DFT results

At the r²SCAN level, Al2IrFe (Fm-3m, No. 225) shows a magnetic moment of 0.00 μB/atom.

At the r²SCAN level, Fe6Ga (R-3m) shows a magnetic moment of 2.17 μB/atom.

At the r²SCAN level, KSc2Ti2B6O2 (P-3m1) shows a magnetic moment of 0.00 μB/atom.

At the r²SCAN level, 2H-NiBaO3 shows a magnetic moment of 0.00 μB/atom.

At the r2SCAN+rVV10 level, La2O2CN2 (P-3m1, No. 164) shows a magnetic moment of 0.00 μB/atom.

At the r²SCAN level, Ni3MgLi2O8 (P63mc, No. 186) shows a magnetic moment of 0.00 μB/atom.

According to r²SCAN, Ti3V8CrB4C8 (Amm2) has a magnetic moment of 0.00 μB/atom.

According to HSEsol, InZn15Cd16NTe31 (Cm, No. 8) has a magnetic moment of 0.00 μB/atom.

At the r2SCAN+rVV10 level, KSc2HfTaN5 (R3m) shows a magnetic moment of 0.00 μB/atom.

According to r²SCAN, Cs2B12H12 (Fm-3, No. 202) has a magnetic moment of 0.00 μB/atom.

At the HSE06 level, Tm2GeO5 (C2/c, No. 15) (remark: 4f moments left out) shows a magnetic moment of 0.00 μB/atom.

According to r²SCAN, Co2SrGeN (Cmcm, No. 63) has a magnetic moment of 0.00 μB/atom.

According to r2SCAN+U, MnBe2Y2Si2O10 (P21/c, No. 14) (remark: the magnetic order is undecided) has a magnetic moment of 0.00 μB/atom.

At the HSE06 level, AlCaSiN3 (Cc, No. 9) shows a magnetic moment of 0.00 μB/atom.

At the r²SCAN level, Ag5Pt4PdF2 (P-3m1, No. 164) (remark: the magnetic order is undecided) shows a magnetic moment of 0.04 μB/atom.

At the r2SCANh level, W4OsTe11O48 (P-1, No. 2) (remark: the magnetic order is undecided) shows a magnetic moment of 0.03 μB/atom.

According to r2SCAN+U, Mg7Bi2O10 (P21, No. 4) has a magnetic moment of 0.00 μB/atom.

At the r²SCAN level, AgNbO3 (R-3) shows a magnetic moment of 0.00 μB/atom.

At the r²SCAN level, MoIr5Pt3 (Imm2) shows a magnetic moment of 0.00 μB/atom.

According to r²SCAN, TaBe2C2 (P-3m1) has a magnetic moment of 0.00 μB/atom.

According to r2SCAN+rVV10, In7GeCAs7S32 (P1) has a magnetic moment of 0.00 μB/atom.

At the r²SCAN level, VTi3O6 (Pc, No. 7) shows a magnetic moment of 0.00 μB/atom.

According to r²SCAN, ZnCu2GeO4 (P2/c, No. 13) has a magnetic moment of 0.00 μB/atom.

At the r2SCAN+D4 level, ScI2 (P-3m1, No. 164) (remark: the magnetic order is undecided) shows a magnetic moment of 0.33 μB/atom.

According to r2SCAN+rVV10, TaBa3F11 (Cmc21, No. 36) has a magnetic moment of 0.00 μB/atom.

According to r²SCAN, LiCuCdGeS4 (I-4) has a magnetic moment of 0.00 μB/atom.

According to r2SCAN+rVV10, ScTe2 (Immm, No. 71) has a magnetic moment of 0.00 μB/atom.

At the r2SCAN+U level, Cr2Mg3O8 (Cmce, No. 64) shows a magnetic moment of 0.15 μB/atom.

At the PBEsol level, Pt2La2O7 (Fd-3m, No. 227) shows a magnetic moment of 0.00 μB/atom.

At the PBEsol level, Al2Tl2Hf8N5 (P-3m1, No. 164) shows a magnetic moment of 0.00 μB/atom.

According to r²SCAN, KIr4Zn2As2 (P4/mmm) has a magnetic moment of 0.00 μB/atom.

According to r²SCAN, Cr2Mn4Sr3Ba3O18 (P321, No. 150) (remark: the magnetic order is undecided) has a magnetic moment of 0.13 μB/atom.